{"compound": "Eu3Ga2P4", "space_group": "C2/c", "method": "DFT (r2SCAN)", "magnetization M [μB per atom]": 2.33}
{"compound": "rhombohedral PdSeF6", "space_group": "R-3, no. 148", "method": "DFT (r2SCAN)", "magnetization M [μB per atom]": 0.00}
{"compound": "orthorhombic Np(PO4)F", "space_group": "Pnma, no. 62", "method": "r2SCAN+U", "magnetization M [μB per atom]": 0.00}
{"compound": "tetragonal CaVNiAs2", "space_group": "I-4m2, no. 119", "method": "DFT (r2SCAN)", "magnetization M [μB per atom]": 0.00}
{"compound": "rhombohedral Ca4Ce3NpN8", "space_group": "R-3m, no. 166", "method": "DFT (r2SCAN)", "magnetization M [μB per atom]": 0.00}
{"compound": "orthorhombic K2Cu2(SO4)3", "space_group": "P2_12_12_1, no. 19", "method": "r2SCAN+U", "magnetization M [μB per atom]": 0.00}
{"compound": "La3CoSi2", "space_group": "Pnma", "method": "DFT (r2SCAN)", "magnetization M [μB per atom]": 0.00}
{"compound": "monoclinic GdNpO5", "space_group": "C2/c, no. 15", "method": "DFT (r2SCAN)", "magnetization M [μB per atom]": 0.00}